Computed values

monoclinic Al5In3P3As2Sb3 (Pm); PBEsol; energy of mixing from In8P3As2Sb3 and Al8P3As2Sb3 in the Pm structure: 13.88 meV/atom